Simulation summary

Si(100)-(2×1):Cl with one Cl on each dimer atom, etch step (*Ge)2SiCl2 + HCl(g) → (*Ge)SiCl3 + *GeH (HCl breaking the Si-Ge back bond; once the site has reacted with 1 Cl2; Ge in place of three of the site's Si neighbours), surface unit cell of 1.18 nm² by rev-vdW-DF2//r2SCAN+rVV10 (remark: not checked against measurements; includes the strain of a crowded layer) => reactant adsorption energy before reaction (negative means binding) -0.15 eV, E(product) − E(separated reactants) -0.06 eV, energy change of reaction from isolated reactants to product, best site found -0.70 eV
α-cristobalite SiO<sub>2</sub>(101) slab terminated by 4.9 single Si–OH groups per nm² of surface, etch step (*O)3Zr(OH) + HF(g) → (*O)3ZrF + H2O(g) (HF replacing OH; Zr in place of the reacting Si atom), 1.63 nm² supercell by HSE06-D3(BJ)//r2SCAN+rVV10 with a ωB97M-V cluster correction (remark: not checked against measurements; a lower adsorbed state, with the proton already passed, may exist) => E<sub>ads</sub> of the reactant (negative if bound) -0.64 eV